Simulation summary

r2SCAN+rVV10 run on AsInS3 [Pnma], (101) facet, top layer As, then S and S finished: surface energy per unit area = 0.3 J m⁻²
r2SCAN+rVV10 run on Al2S2Te [I41md], (110) facet, top layer S, then Al finished: surface energy per unit area = 0.7 J m⁻²